DFT results

## CH3OH(ads) on N(CH3)2-precovered Mo(110) with a N(CH3)2 areal density of 4.5 × 10^14 cm⁻², 1.12 nm² surface supercell
rev-vdW-DF2 results
q_ads (Bader): -0.03 e
ΔWF on adsorption: -0.02 eV
highest harmonic vibrational frequency of the adsorbate: 3514 cm⁻¹

## adsorbed N2O on Rh(111) (cyclopentadienyl precoverage 1.9 nm⁻²), 1.57 nm² surface supercell
rev-vdW-DF2 results
q_ads (Bader): -0.75 e
ΔWF on adsorption: 0.31 eV
highest harmonic vibrational frequency of the adsorbate: 1519 cm⁻¹

## SiCl4 adsorbed on Si-terminated CoSi2(111) precovered with 5.4 Co per nm², 1.12 nm² cell
rev-vdW-DF2 results
q_ads (Bader): -0.10 e
ΔWF on adsorption: -0.75 eV
highest harmonic vibrational frequency of the adsorbate: 576 cm⁻¹

## HCOO(ads) on CO-precovered Ir(111) with a CO areal density of 3.9 × 10^14 cm⁻², 1.03 nm² surface supercell
rev-vdW-DF2 results
q_ads (Bader): -0.48 e
ΔWF on adsorption: -0.35 eV
highest harmonic vibrational frequency of the adsorbate: 2972 cm⁻¹

## COOH adsorbed on Ru(0001) precovered with 2.9 CH2CHCH2 per nm², 1.02 nm² cell
rev-vdW-DF2 results
q_ads (Bader): -0.53 e
ΔWF on adsorption: 0.18 eV
highest harmonic vibrational frequency of the adsorbate: 3487 cm⁻¹

## CH3C adsorbed on Al-terminated NiAl(100)
rev-vdW-DF2 results
remark: some starts fell apart, so it may be short-lived
q_ads (Bader): -2.09 e
ΔΦ upon adsorption (1 adsorbate per 1.0 nm²): -0.15 eV
highest harmonic vibrational frequency of the adsorbate: 2960 cm⁻¹